Calculations on strontium hexafluorogermanate (SrGeF6) (space group R-3, rhombohedral) with HSE06 yield a mean atomic volume of 18 Å3/atom.